Simulation summary

Bi6O8Se in R-3, no. 148, using the Bi6O8S cell parameters by HSE06 hybrid DFT -> E_onset (α = 10 μm⁻¹) 3.289 eV, R(589 nm) 21.49 %, 589 nm refractive index 2.728, extinction coefficient at 589 nm 0.000, 193 nm refractive index 1.999, extinction coefficient at 193 nm 1.700
ordered AlAs0.875Sb0.125 in R3, no. 146 by HSE06 hybrid DFT -> E_onset (α = 10 μm⁻¹) 2.170 eV, R(589 nm) 42.53 %, 589 nm refractive index 4.726, extinction coefficient at 589 nm 0.330, 193 nm refractive index 1.400, extinction coefficient at 193 nm 2.844
Sn3P4 in P-43m, no. 215, under biaxial strain of +0.8% in the (111) plane by HSE06 hybrid DFT -> E_onset (α = 10 μm⁻¹) 2.247 eV, R(589 nm) 34.91 %, 589 nm refractive index 3.855, extinction coefficient at 589 nm 0.345, 193 nm refractive index 1.553, extinction coefficient at 193 nm 2.665
CuCd2GaTe4 in Pmn21 by DFT (PBEsol) -> E_onset (α = 10 μm⁻¹) 1.724 eV, R(589 nm) 34.16 %, 589 nm refractive index 3.645, 193 nm refractive index 1.276, extinction coefficient at 193 nm 2.172
MgSnS2 in P4/nmm, no. 129 by HSE06 hybrid DFT (remark: doubtful) -> E_onset (α = 10 μm⁻¹) 2.151 eV, extinction coefficient at 589 nm 0.336
Sr2AgO2Br in R-3m, no. 166 by SOGGA -> E_onset (α = 10 μm⁻¹) 3.180 eV, R(589 nm) 14.49 %, 589 nm refractive index 2.229, extinction coefficient at 589 nm 0.000, 193 nm refractive index 2.215, extinction coefficient at 193 nm 0.650
Cd5Hg3S8 in P3m1, P3m1 order with 25% unlike pairs by r2SCAN meta-GGA -> E_onset (α = 10 μm⁻¹) 2.568 eV, R(589 nm) 20.52 %, 589 nm refractive index 2.615, extinction coefficient at 589 nm 0.306, 193 nm refractive index 2.493, extinction coefficient at 193 nm 1.110
BN in F-43m, +1.2% shear strain between [110] and [001] by DFT (PBEsol) -> E_onset (α = 10 μm⁻¹) 8.769 eV, R(589 nm) 13.98 %, 589 nm refractive index 2.195, extinction coefficient at 589 nm 0.000, 193 nm refractive index 2.489, extinction coefficient at 193 nm 0.000 [measured: unstrained BN (cubic (zincblende), F-43m): refractive index = 2.117 (at 589 nm, 300 K)]
CdTiO3 in Pnma by mBJ -> E_onset (α = 10 μm⁻¹) 3.501 eV, R(589 nm) 17.30 %, 589 nm refractive index 2.424, extinction coefficient at 589 nm 0.000, 193 nm refractive index 1.818, extinction coefficient at 193 nm 1.215
SnPbMg2Se2Te2 in P3m1, -3% biaxial strain in the (0001) plane by TASK -> E_onset (α = 10 μm⁻¹) 3.009 eV, R(589 nm) 22.67 %, 589 nm refractive index 2.818, extinction coefficient at 589 nm 0.000, 193 nm refractive index 1.123, extinction coefficient at 193 nm 1.737
Sc2VAsO8 in Amm2, no. 38, under biaxial strain of +0.75% in the (001) plane by HSE06 hybrid DFT -> E_onset (α = 10 μm⁻¹) 5.490 eV, R(589 nm) 9.551 %, 589 nm refractive index 1.895, extinction coefficient at 589 nm 0.000, 193 nm refractive index 1.979, extinction coefficient at 193 nm 0.689
Mg2Cd6S7Se in P3m1, no. 156 by r2SCAN meta-GGA -> E_onset (α = 10 μm⁻¹) 3.405 eV, R(589 nm) 18.25 %, 589 nm refractive index 2.486, extinction coefficient at 589 nm 0.106, 193 nm refractive index 2.501, extinction coefficient at 193 nm 1.244
LuSc3In2F14 in Imm2 by DFT (PBEsol) -> E_onset (α = 10 μm⁻¹) 4.435 eV, R(589 nm) 8.075 %, 589 nm refractive index 1.794, extinction coefficient at 589 nm 0.000, 193 nm refractive index 1.639, extinction coefficient at 193 nm 0.310
Ge2PN3 in P2_1, no. 4 by DFT (PBEsol) -> E_onset (α = 10 μm⁻¹) 1.669 eV, R(589 nm) 37.06 %, 589 nm refractive index 3.889, extinction coefficient at 589 nm 0.901, 193 nm refractive index 2.081, extinction coefficient at 193 nm 1.921
LaSF in P4/nmm by GW (G₀W₀@HSE06) -> E_onset (α = 10 μm⁻¹) 4.548 eV, R(589 nm) 16.34 %, 589 nm refractive index 2.357, extinction coefficient at 589 nm 0.000, 193 nm refractive index 2.721, extinction coefficient at 193 nm 1.215 [measured: refractive index = 2.06 (tetragonal, PbFCl type, least principal value, immersion)]
LiAgAl2Sn2Se8 in Imm2, no. 44, uniaxial strain ε = +1.5% along [001] by DFT (PBEsol) -> E_onset (α = 10 μm⁻¹) 2.131 eV, R(589 nm) 29.42 %, 589 nm refractive index 3.300, extinction coefficient at 589 nm 0.459, 193 nm refractive index 1.601, extinction coefficient at 193 nm 2.121